HfO2(100) (P42/nmc) on a CaIn2P2(0001) (P63/mmc) substrate, coincidence cell 2 by r2SCAN+rVV10 => work of separation W_sep 0.871 J m⁻², minimum distance across the interface d_min 2.13 Å, interface dipole potential -1.80 eV
CrB(010) (Cmcm) on a V3Ge(100) (Pm-3n) substrate by r2SCAN+rVV10 => work of separation W_sep 4.83 J m⁻², minimum distance across the interface d_min 2.15 Å, contact potential 0.757 eV
YPt2(111) (Fd-3m) on a TiO2(101) (P42/mnm) substrate by r2SCAN+rVV10 => minimum distance across the interface d_min 2.15 Å, interface dipole potential -0.799 eV
Tl/SiGe(100) contact by r2SCAN with HSE06 band edges => n-type Schottky barrier 0.847 eV, p-type Schottky barrier 0.187 eV
WSi3 gate electrode on ZrO2 by r2SCAN with HSE06 band edges (remark: a learned potential made the glass; doubtful) => p-type Schottky barrier 3.97 eV
AlGaAs2(100) (P-4m2) [zincblende (110)]/Se(10-10) (P3121) heterostructure by r2SCAN+rVV10 with HSE06 band edges => hole barrier from the film into the substrate 0.456 eV, electron barrier from the substrate into the film 0.631 eV
Mo3Ge(100) (Pm-3n)/ScNbO4(010) (P2/c) contact by r2SCAN+rVV10 with HSE06 band edges (remark: this method failed a lab check: a barrier's change between two metals on one substrate) => n-type Schottky barrier 0.710 eV, p-type Schottky barrier 4.43 eV
ZrS3 on phosphorene by r2SCAN+rVV10 with HSE06 band edges => electron barrier from the bottom layer into the top layer -0.788 eV
Cmc21 K2S3(110) on Cmc21 Rb2S3(110) by r2SCAN+rVV10 with HSE06 band edges => hole barrier from the film into the substrate -0.108 eV, electron barrier from the substrate into the film -0.136 eV
GaAs/In0.4375Al0.25Ga0.3125P interface, pseudomorphic on GaAs(001) by HSE06 with spin–orbit coupling => electron barrier from the first layer into the second layer 0.261 eV, hole barrier from the first layer into the second layer 0.603 eV, computed band gap E_g of the first layer 1.30 eV, computed band gap E_g of the second layer 2.17 eV
Sc3Si5 on InP(110) by r2SCAN with HSE06 band edges (remark: this method failed a lab check: a barrier's change between two contacts on one III–V crystal; this method failed a lab check: a barrier's change between two nitrides or other such compounds on Si or Ge) => n-type Schottky barrier 0.0922 eV, p-type Schottky barrier 1.24 eV
LaRh2(100) (Fd-3m) on a Hf(0001) (P63/mmc) substrate, coincidence cell 2 by r2SCAN+rVV10 => work of separation W_sep 4.27 J m⁻², minimum distance across the interface d_min 2.51 Å, contact potential -0.611 eV
SrZrO3(010) (Pnma) on a BaTiO3(100) (P4mm) substrate by r2SCAN+rVV10 => work of separation W_sep 3.10 J m⁻², minimum distance across the interface d_min 1.92 Å, interface dipole potential -2.87 eV
SnO2(100) (P42/mnm) on a Na2O(111) (Fm-3m) substrate by r2SCAN+rVV10 => work of separation W_sep 0.723 J m⁻², minimum distance across the interface d_min 2.23 Å, interface dipole potential 2.92 eV
phosphorene on Bi2Te2Se by HSE06 with r2SCAN's spin-orbit shift => computed band gap E_g of the top layer 1.55 eV
Cu3NbSe4(110) (P-43m)/InP(110) (F-43m) heterostructure by r2SCAN+rVV10 with HSE06 band edges => hole barrier from the film into the substrate 0.129 eV, electron barrier from the substrate into the film 0.896 eV